DFT results

We ran r2SCAN meta-GGA on Mo substituting for Si at the coincidence interface of tetragonal WSi2(110) with Ti-terminated TiN(111) (substituting on the most compressed Si site, one solute atom per 0.71 nm², matched at 4:9 surface cells, rotated by 0.2°, TiN strained by 1.2% and 0.4%) (remark: not checked against measurements; an idealized interface, with no sites tried inside the TiN) and found that its E_seg relative to a substitutional site in bulk WSi₂ (negative if bound) is -1.16 eV. When Al on the Si site at the (103)[010] symmetric tilt grain boundary in C11b WSi₂ (A = 1.00 nm² per solute) is calculated with RPBE (remark: not checked against measurements), the minimum segregation energy over all sites, relative to a substitutional site in bulk WSi₂ (negative if bound) is -0.24 eV.